When a-Ge32Te40Se28 is calculated with DFT-r2SCAN (remark: a learned potential made the glass), the static dielectric constant is 18.5. When a-Si48N52 (2.686 g/cm3) is calculated with DFT-r2SCAN (remark: a learned potential made the glass), the static dielectric constant is 9.10. When a-Si35Te48Se17 is calculated with r2SCAN with HSE06's shift (remark: a learned potential made the glass), the refractive index at 1550 nm is 2.657. We ran DFT-r2SCAN on amorphous 39.9In2O3-26.6SnO2-23.8ZnO-9.8GeO2 (mol%) (remark: a learned potential made the glass) and found that its static dielectric constant is 15.9. We ran DFT-r2SCAN on amorphous 30.7La2O3-41.8SiO2-27.5HfO2 (mol%) (remark: a learned potential made the glass) and found that its static dielectric constant is 16.1. When a-Ge37Te63 is calculated with r2SCAN with HSE06's shift (remark: a learned potential made the glass), the refractive index at 1550 nm is 4.512. When amorphous 33.3Bi2O3-40TiO2-26.7PbO (mol%) is calculated with r2SCAN with HSE06's shift (remark: a learned potential made the glass), the theoretical Tauc gap is 3.42 eV and the refractive index at 633 nm is 2.379. We ran DFT-r2SCAN on amorphous 35.2Ta2O5-31TiO2-28.2GeO2-5.6Nb2O5 (mol%) (remark: a learned potential made the glass) and found that its static dielectric constant is 16.1.